indium gallium zinc oxide [P2/m], Ga–Li complex (GaZn–LiZn), Ga and Zn ordered in rows, charge +1, spin 1/2, about C1 symmetry, nucleus: Ga with 5 O at 1.87 to 2.12 Å, 1.92 Å from the atom with the most spin by r²SCAN on HSE06 geometries (remark: the sign means little, as η is near 1) → ⁶⁹Ga quadrupolar coupling constant C_Q 10.4 MHz
amorphous 1:4:1 indium-gallium-zinc oxide, Ga atom (bonded to 5 O; to 4 O without the defect; 3.66 Å from the defect) at an O vacancy holding one H (charge -1; as H on metal; the missing O was bonded to 1 In, 1 Ga and 1 Zn; nearest metals Ga at 1.7 Å, In at 2.0 Å, Zn at 2.2 Å, Ga at 3.2 Å and Ga at 3.7 Å) by DFT-r2SCAN (remark: not checked against measurements; a learned potential made the glass; metals trap two of the electrons, and in HSE06 such forms are almost never as stable as charge +1; without the cell's charged background, about 0.2 eV higher per unit of positive charge; with the core hole its sign may differ) → initial-state Ga 1s core-level binding energy shift relative to the Ga average in the defect-free film 0.19 eV, Ga 1s binding energy shift in the initial-state approximation, relative to the same atom without the defect -0.05 eV